{"compound": "(11-20)-oriented ZrBaP2 surface", "space_group": "#166", "system": "thickness t = 3.9 Å", "method": "TM", "remark": "doubtful: it includes the strain energy of another functional's geometry", "specific surface energy [J/m2]": 0.7}
{"compound": "Sr2Ni3", "space_group": "P-3m1", "system": "(10-10) surface, 14.0 Å film", "method": "r²SCAN+rVV10", "remark": "doubtful: it includes the strain energy of another functional's geometry", "specific surface energy [J/m2]": 1.3}
{"compound": "(11-20)-oriented ordered In0.5Al0.5P0.75As0.25 surface", "space_group": "#156", "system": "thickness t = 8.1 Å", "method": "PBEsol", "specific surface energy [J/m2]": 0.7}
{"compound": "(110)-oriented Pd2ZrSr surface", "space_group": "#123", "system": "thickness t = 9.6 Å", "method": "r2SCAN", "specific surface energy [J/m2]": 0.9}